compound; system; method; remark; Mo 3d5/2 BE (vs. E_F, one-point calibration to experiment) [eV]; ΔE_B(Mo 3d5/2) relative to the substrate line [eV]
clean Mo(110); "surface Mo atom (bonded to 10 Mo, and to 2 Cl of the adsorbate; 0.1 Å above the adsorbate-free surface's top heavy atom) beside reacted GaCl3 (split into Ga (on Mo) and 3 × Cl (on Mo)), adsorbed at an areal density of 0.89/nm²"; RPBE ΔSCF on r2SCAN+rVV10 geometries; "its lab check passed, but had no case like this; other products may be lower"; 227.83; -0.07